Q: What does DFT (PBEsol) give for Ni6CoSi7 (space group P4/mmm)?
A: The K0 is 196 GPa.

Task: estimate the MACE-MPA-0 (machine-learned potential) result for Co7Ni2 (space group P-31m).
Answer: K0 209 GPa

Q: What does MACE-MPA-0 (machine-learned potential) give for Pd4Ag5 (space group Immm) (using the Pd4Cu5 cell parameters)?
A: The K0 is 348 GPa.

Q: What does r2SCAN meta-GGA give for CrMn2Pt (space group Fm-3m)?
A: The K0 is 137 GPa.

Q: What does DFT (PBEsol) give for MgCoFe2B (space group P4/mmm) (remark: doubtful: the cell is unstable against strain in DFT)?
A: The K0 is 176 GPa.

Q: What does r2SCAN meta-GGA give for PtCoNi (space group P3m1)?
A: The K0 is 229 GPa.

Q: What does SevenNet-l3i5 (machine-learned potential) give for ScPdSb2 (space group P4/nmm)?
A: The K0 is 68 GPa.

Q: What does DFT (PBEsol) give for NbCu3Al (space group Cmcm)?
A: The K0 is 166 GPa.

Task: estimate the MACE-MPA-0 (machine-learned potential) result for AlGa2NAs2 (space group Imm2) (remark: doubtful: it relaxed to a cell whose proportions differ from the given one's by over 8%).
Answer: K0 83 GPa

Task: estimate the PET-OMat-S (machine-learned potential) result for Nb4Co3PtSi8 (space group I-42m).
Answer: K0 164 GPa

Q: What does r2SCAN meta-GGA give for Be2Sn2P3Bi (space group C2)?
A: The K0 is 68 GPa.

Task: estimate the MACE-MPA-0 (machine-learned potential) result for Fe2AsI (space group R3m).
Answer: K0 37 GPa

Task: estimate the DFT (PBEsol) result for LaAuZn (space group Pnma).
Answer: K0 80 GPa

Q: What does DFT (PBEsol) give for ZnRhTe (space group F-43m) (using the MnRhTe cell parameters)?
A: The K0 is 132 GPa.

Q: What does PET-OMat-S (machine-learned potential) give for Bi2Ta2O7 (space group Fd-3m)?
A: The K0 is 160 GPa.

Task: estimate the HSE06 hybrid DFT result for NaLiV2S4 (space group P-3m1) (using the NaLiTa2S4 cell parameters).
Answer: K0 57 GPa